First-principles data

r2SCAN on HSE06 geometries gives the point defect Cr(Ge) in diamond-cubic Ge (Fd-3m) (at the measured lattice, charge -1, spin 3/2, about C3v symmetry, nucleus: Cr with 4 Ge at 2.45 to 2.46 Å, part of the defect and with the most spin) (remark: transition-metal guests' couplings missed their lab check; may be spin-contaminated; sensitive to the k-mesh; the orbital term is left out, and may be large; in a test radical the isotropic part was over 25% off the all-electron value) an isotropic ⁵³Cr hyperfine coupling a of -4.80 MHz and an axial ⁵³Cr hyperfine coupling b (A∥ = a + 2b) of -3.20 MHz.